Calculated properties

Q: What does r²SCAN+U+rVV10 give for TlSrMn2Br8 (space group P-3)?
A: The cell volume per atom is 33.5 Å^3/atom.

Q: What does r²SCAN give for MgHfZn2 (space group P4/mmm)?
A: The nearest-neighbour Mg–Zn distance is 2.81 Å and the nearest-neighbour Hf–Zn distance is 2.87 Å.

Task: estimate the r²SCAN result for CaMg2MoN4 (space group Pmn21).
Answer: bulk-to-shear modulus ratio 2.36, longitudinal sound velocity 7.08 km/s, speed of sound (transverse waves) 3.68 km/s, average speed of sound 4.12 km/s, θD 509 K and minimum lattice thermal conductivity 1.4 W m-1 K-1

Q: What does r²SCAN give for NbSn (space group P213)?
A: The N_4d(EF) of Nb in states/(eV·Nb atom) is 0.66, the N_5s(EF) of Sn in states/(eV·Sn atom) is 0.011 and the N_5p(EF) of Sn in states/(eV·Sn atom) is 0.12.

Task: estimate the r²SCAN shifted to the HSE06 gap result for Na2Cu(NO3)4 (space group P21/c).
Answer: refractive index along the a axis at 589 nm 1.57, index of refraction along c at a wavelength of 589 nm 1.63 and refractive index nb at 589 nm 1.64

Task: estimate the r²SCAN+rVV10 result for La4SnAs2S (space group P2/m).
Answer: interband ε2 at 3 eV 7.8 and interband ε2 at 5 eV 8.0

Task: estimate the r²SCAN result for TiPdZnAl (space group F-43m).
Answer: real relative permittivity (n² − k²) at 633 nm 0.61 and dielectric loss factor ε″ at 633 nm wavelength 15

Task: estimate the r²SCAN+rVV10 result for the 121Sb Mössbauer spectrum of CaGa2Sb2 (space group P63/mmc).
Answer: antimony isomer shift referenced to InSb 1.11 mm/s, quadrupole coupling eQV_zz at the Sb site 4.53 mm/s, electric field gradient Vzz at Sb -10.3 ×10²¹ V/m² and EFG asymmetry parameter η at the Sb site 0.00

Task: estimate the r²SCAN result for NbFeRh2 (space group P4/mmm).
Answer: mean atoms-in-molecules (AIM) basin volume for Nb 12.5 Å³, mean atoms-in-molecules (AIM) basin volume for Fe 11.4 Å³ and mean atoms-in-molecules (AIM) basin volume for Rh 16.6 Å³

Q: What does r²SCAN give for Mg4In2N (space group I41/amd)?
A: The spectral reflectance R(λ) at 450 nm is 64 %, the spectral reflectance R(λ) at 550 nm is 58 %, the spectral reflectance R(λ) at 633 nm is 51 % and the spectral reflectance R(λ) at 650 nm is 51 %.

Q: What does r²SCAN give for Zn3Sn (space group P-1)?
A: The dip position in the reflection spectrum is 580 nm and the R_min at the reflectivity dip is 67 %.

Task: estimate the r²SCAN result for Pt6ZnSn (space group P4/mmm).
Answer: number of 5d electrons per platinum atom in filled states 9.0, occupied Pt 5d band center relative to the Fermi level -3.29 eV, number of 3d electrons per zinc atom in filled states 10, occupied Zn 3d band center relative to the Fermi level -6.98 eV, number of 5s electrons per tin atom in filled states 1.5 and occupied Sn 5s band center relative to the Fermi level -7.73 eV